Simulation summary

According to r2SCAN-D4//ωB97X-D3(BJ), the gas-phase dissociative electron attachment e⁻ + HfF(NMe2)2 → HfF(NMe2)⁻ + NMe2 (remark: not checked against measurements) has a thermochemical onset at 0 K of 3.46 eV. At the r2SCAN+rVV10 level, the reaction HfCl4 → HfCl3* + Cl* on clean amorphous HfO2 (1.19 nm² surface unit cell) (remark: an unconfirmed saddle; one patch of a glass that a learned potential made; other bonds change too) shows a dTS(Hf–O) of the bond formed in the reaction of 2.01 Å, a dTS(Cl–Hf) of the bond formed in the reaction of 2.98 Å, a Hf–Cl separation at the saddle point for the bond that breaks of 2.58 Å and a lower limit of the transition-state imaginary frequency of 15 cm^-1. At the r2SCAN+rVV10//rev-vdW-DF2 level, CH2N(CH)CHC* -> CH2N(C)CHC* + H* on δ-Ni2Si(100) with Ni termination, in the b < a < c setting (remark: the same calculation in rev-vdW-DF2 missed its lab check) shows an activation energy from the adsorbed reactant of 0.63 eV. At the DFT (r2SCAN) level, the Σ87 (11 -7 2)[11-2] symmetric tilt grain boundary in bcc Mo (remark: this method missed its lab check) shows a GBE of 2.206 J m⁻² and a V_exc per unit area of 0.29 Å. At the rev-vdW-DF2 level, the reaction Rh(acac)(cod)* → Rh(cod)* + acac* on Rh(211) (acac: acetylacetonate, cod: 1,5-cyclooctadiene) (remark: this method puts whole depositions too far uphill) shows a ΔE_rxn (species adsorbed separately) of -1.33 eV. According to LAK + Boltzmann transport with a constant relaxation time, L12 YIn3 (r2SCAN-optimized geometry) (remark: the same calculation in r2SCAN missed its lab check on Hall coefficients for a constant mean free path) has an ordinary Hall coefficient for ωcτ ≪ 1 at 295 K (RH < 0 for electrons) of -3.83 ×10⁻¹⁰ m³/C. At the HSE06 (relaxed in HSE06) + transition-state theory with r2SCAN prefactors level, interstitial H in amorphous In-Ga-Zn oxide (In:Ga:Zn = 1:3:6) (mean over sites) (remark: a learned potential made the glass; not checked against measurements; in r2SCAN it would probably ionise first at some sites) shows a log₁₀ Γ (Γ in s⁻¹), minimum-barrier H hop between metal sites, charge -1, T = 100 °C of 2.8, a log₁₀ Γ (Γ in s⁻¹), minimum-barrier H hop between metal sites, charge -1, T = 250 °C of 5.7 and a log₁₀ Γ (Γ in s⁻¹), minimum-barrier H hop between metal sites, charge -1, T = 400 °C of 7.3. According to transition-state theory on r2SCAN+rVV10 (no better than guessing on published processes), the initial uptake of RuO4 after the inhibitor butylamine (100 Pa; a full layer wherever it stays) on bare TiN(100) versus amorphous SiO2 with 4.1 OH per nm² (p_precursor = 10 Pa) (remark: this method missed its lab check on sticking probabilities; first steps on ideal surfaces, not a film's selectivity; one patch of a glass that a learned potential made; the limits are for a further step that takes 1 s or no time; the slab has a lower form; this approach missed its lab check on selectivity; uptake on TiN(100) is rough) has a lower end of the estimated range of log10 of the TiN(100) versus SiO2 uptake-rate ratio at 150 °C of 11.3, a lower end of the estimated range of log10 of the TiN(100) versus SiO2 uptake-rate ratio at 250 °C of 10.0, a lower end of the estimated range of log10 of the TiN(100) versus SiO2 uptake-rate ratio at 350 °C of 9.1, an upper limit of the common logarithm of the ratio of the uptake rate on the (100) surface of TiN to that on SiO2 at 150 °C of 23.4, an upper limit of the common logarithm of the ratio of the uptake rate on the (100) surface of TiN to that on SiO2 at 250 °C of 22.0 and an upper limit of the common logarithm of the ratio of the uptake rate on the (100) surface of TiN to that on SiO2 at 350 °C of 21.1. At the transition-state theory on r2SCAN+rVV10 level, the reaction Ga(CH3)3(g) + H* → Ga(CH3)2* + CH4(g) (exchange with a surface group; the molecule's C atom bonds to the surface group's H atom, and the rest of the molecule stays on the surface) at a surface N atom on H-covered AlN(000-1) surface (fractional H surface coverage 0.75, slab supercell with 1.00 nm² surface area per side) (remark: not checked against measurements) shows a log10 of the reaction rate per free site in s⁻¹ from the gas at 1 Torr and 1100 °C of 1.0, a log10 of the reaction rate per free site in s⁻¹ from the gas at 1 Torr and 1350 °C of 1.0, a log10 of the reaction rate per free site in s⁻¹ from the gas at 1 Torr and 1600 °C of 0.9, a log10 k_ads→TS (k in s⁻¹) at 1100 °C of 9.0, a log10 k_ads→TS (k in s⁻¹) at 1350 °C of 9.8 and a log10 k_ads→TS (k in s⁻¹) at 1600 °C of 10.4. According to ωB97M-V/SMD//B3LYP-D4 with no outer waters and a literature proton hydration energy, the aqueous equilibrium [PO3(OH)]²⁻ ⇌ [PO4]³⁻ + H⁺ (remark: this method missed its lab check; the method's mean absolute error on like measurements is 4.1 log units) has an acid dissociation exponent at 25 °C of 21.2 and a standard reaction Gibbs energy at 25 °C of 120.8 kJ mol⁻¹. At the r2SCAN+rVV10//rev-vdW-DF2 level, bond cleavage in SiBr3CH3* yielding SiBr3* and CH3* on a hexagonal MoSi2(10-11) surface terminated by Si atoms (remark: the same calculation in rev-vdW-DF2 missed its lab check) shows an activation energy from the adsorbed reactant of 1.93 eV and an apparent activation barrier, referenced to the gas-phase reactant of 1.36 eV. At the rev-vdW-DF2//r2SCAN+rVV10 level, CO2 adsorbed on monolayer MoS2 (freestanding) (molecular adsorption, coverage 0.72 nm⁻²) (remark: not checked against measurements) shows an adsorbate binding energy Eb (more negative = stronger binding) of -0.15 eV. At the CCSD(T)//PBE0-D3(BJ) level, the gas-phase reaction AuMe(NMe3) → AuMe + NMe3 shows a BDE at 298 K of 137.1 kJ mol⁻¹. According to DFT (r2SCAN), an O vacancy with added S near the interface of amorphous Al2O3 on amorphous InGaZnO4 (0.4 Å into the amorphous Al2O3 from interface 2) (remark: one site in one model; one charge is only metastable; a nearby site is lower; a lower state of another sort isn't counted; includes a wider rearrangement of the stack; the same calculation in HSE06 missed its lab check) has a (+2/+1) charge transition level above the VBM of amorphous InGaZnO4 of 2.83 eV. According to r2SCAN + a wind-force scattering model, the migration of a lattice Ta atom into a neighboring V_Ta site in Ta2Si (space group I4/mcm, No. 140) (jump vector (0, -0.33, 0.5) in fractional coordinates, jump length 3.23 Å) (remark: this method missed its lab check; its sign is often wrong in transition metals) has a wind effective charge–resistivity product K for current along the hop direction (negative if the atom is pushed with the electrons) of -97 μΩ cm, an electromigration wind coefficient K, ρ × Z*_wind, with j ∥ c (negative = force in the direction of electron flow) of -218 μΩ cm and an electron wind force coefficient K, ρZ*_wind, for I ⊥ c axis (negative if the atom is driven along the electron flow) of 92 μΩ cm. At the DFT-LDA level, wurtzite GaN alloyed with Li and Hf at 8.33% and 16.7% of the cation sites, respectively (σ = 0, single SQS configuration, Ga36Hf8Li4N48) (remark: the same calculation in r2SCAN+rVV10 missed its lab check) shows an ε∞ perpendicular to c of 6.06 and an ε∞,∥ of 6.27.